First-principles data

## EuCl<sub>4</sub> [C2/m]
HSE06 results
calculated band gap: 1.10 eV

## PuHfF<sub>7</sub> [P2<sub>1</sub>]
HSE06 results
calculated band gap: 3.68 eV

## NiBiAs [Pmn2<sub>1</sub>]
HSE06 results
calculated band gap: 0.00 eV

## Y<sub>6</sub>Ge<sub>2</sub>Te<sub>3</sub>S [C2/m]
HSE06 results
calculated band gap: 0.00 eV